[DFT (r2SCAN)] C3 Ge4 Sn3 (space group Cm, monoclinic): formation energy from the elements = 0.6 eV per atom
[DFT (r2SCAN)] Ba1 Bi1 Ca1 O6 P1 (space group R3, rhombohedral): average volume per atom = 13 A^3/atom
[DFT (r2SCAN)] Al4 P5 Sc1 (space group I-4, tetragonal): average volume per atom = 22 A^3/atom
[r2SCAN+rVV10] S3 Se1 Sn4 Te4 (space group P3m1, trigonal) (remark: without LO-TO splitting): highest-frequency Γ mode without LO–TO splitting = 286 cm-1
[OFR2] Mn5 Si1 (space group Cmmm, orthorhombic), at 2 GPa: magnetic moment per atom = 0.5 μB per atom
[PET-OMat-S (machine-learned potential)] Nb1 Sc1 Si4 Zr4 (space group P4/m, tetragonal): average volume per atom = 18 A^3/atom
[DFT-PBEsol] Al4 Ni1 Sn1 (space group P4/mmm, tetragonal): average volume per atom = 18 A^3/atom
[DFT (r2SCAN)] Rh1 V1 (space group P2/m, monoclinic), (001) biaxial strain, ε = +2%: a-axis lattice constant = 4.574 Å, b-axis length = 2.809 Å, c = 6.439 Å, mass per unit volume = 9.318 g/cm³, mean nearest-neighbour distance = 2.524 Å, shortest V–neighbor distance in the first coordination shell = 2.480 Å
[PET-OMat-S (machine-learned potential)] Nb1 Ta1 Zr1 (space group P3m1, trigonal): elastic stiffness constant C44 = 34.60 GPa, ν (Hill average) = 0.398, aggregate compressional wave velocity VP = 4.120 km/s, isotropic aggregate VS = 1.697 km/s, ΘD (elastic) = 211.8 K
[HSE12] As4 B3 In1 (space group R3m, rhombohedral), at 10 GPa: calculated band gap = 0.0 eV
[DFT (r2SCAN)] BeZnCd2SeTe3 (space group Amm2): formation energy from the elements = -0.6 eV per atom
[PBEsol+SOC] As1 Ni6 Sb1 (space group Cmmm, orthorhombic): N(E) within ~0.2 eV of EF = 0.865 states/eV per atom
[hybrid DFT (HSE06)] Ag2 Hf1 Te4 Zn1 (space group I-42m, tetragonal): calculated lowest direct bandgap = 1.690 eV, directionally averaged hole effective mass (harmonic mean) = 0.828 mₑ
[rVV10] Pt2BrCl5I2 (space group Cm): average volume per atom = 26 A^3/atom
[HISS] Si1 W1 Zr1 (space group Pnma, orthorhombic): N(E) within ~0.4 eV of EF = 0.302 states/eV per atom
[HISS] HfVP (space group P-62m): calculated band gap = 0.0 eV